Computed values

Task: estimate the MACE-MPA-0 (machine-learned potential) result for Ti3Co2Ni2Si5 (Pmm2).
Answer: K_0 148 GPa

Q: What does PET-OMAD-S (machine-learned potential) give for NbTi3Al4 intermetallic (P4/mmm)?
A: The K_0 is 113 GPa.

Q: What does PBEsol give for NaHg3 intermetallic (Pm-3m)?
A: The K_0 is 30 GPa.

Task: estimate the PBEsol result for the indium gallium antimonide InGa2Sb3 (I-4m2).
Answer: K_0 48 GPa

Task: estimate the MACE-MPA-0+D3(BJ) (machine-learned potential) result for the scandium gallium aluminum nitride ScGaAlN3 (P3m1).
Answer: K_0 237 GPa

Task: estimate the PET-OMat-S+D3(BJ) (machine-learned potential) result for GeHf5N8 (Pm).
Answer: K_0 138 GPa

Task: estimate the RPBE result for S (P3121) (remark: doubtful: it relaxed to a cell whose proportions differ from the given one's by over 8%).
Answer: K_0 9 GPa
Experimentally, S (orthorhombic, Fddd) has a bulk modulus of 7.7 GPa.

Q: What does MACE-MPA-0 (machine-learned potential) give for Sr3O2S (P-3m1)?
A: The K_0 is 65 GPa.

Task: estimate the PET-OMAD-S (machine-learned potential) result for SnSi5C2Ge4 (Pm).
Answer: K_0 75 GPa

Q: What does PBEsol give for the barium gold oxide Ba3Au2O6 (I4/mmm)?
A: The K_0 is 103 GPa.

Q: What does EAM (force field) give for NiAg intermetallic (P-6m2)?
A: The K_0 is 126 GPa.

Q: What does MACE-MPA-0 (machine-learned potential) give for Sr2TaSnO6 (P4/mmm)?
A: The K_0 is 93 GPa.

Task: estimate the SevenNet-l3i5 (machine-learned potential) result for ZrCo6Ge3Si3 (P-6m2).
Answer: K_0 183 GPa

Task: estimate the PBEsol result for the scandium indium gallium oxide ScInGa2O6 (P-3m1).
Answer: K_0 191 GPa

Task: estimate the r²SCAN result for the indium gallium arsenide In2GaAs3 (P3m1).
Answer: K_0 61 GPa

Q: What does PBEsol+U give for zinc-blende ZnS?
A: The K_0 is 79 GPa.
Experiment gives it a bulk modulus of 76.6 GPa (β).

Q: What does Stillinger-Weber (force field) give for Zn2SeTe (P3m1)?
A: The K_0 is 75 GPa.

Q: What does PBEsol give for B2 RuAl?
A: The K_0 is 219 GPa.
In experiments on it, the bulk modulus is 208 GPa.

Task: estimate the PET-OMat-S (machine-learned potential) result for Fe2CoPt2 intermetallic (I4mm).
Answer: K_0 191 GPa

Q: What does PET-OMAD-S (machine-learned potential) give for Sn2GePb2 (Imm2)?
A: The K_0 is 37 GPa.

Q: What does PBE give for Cs2AgSbI6 (P4/mmm)?
A: The K_0 is 14 GPa.

Task: estimate the MACE-MPA-0 (machine-learned potential) result for Hf4CP3 (Pmmm).
Answer: K_0 150 GPa

Q: What does SevenNet-l3i5 (machine-learned potential) give for ZnGa2Se2Te2 (C2)?
A: The K_0 is 32 GPa.

Q: What does r²SCAN give for FeSi-type OsSi (P2_13)?
A: The K_0 is 225 GPa.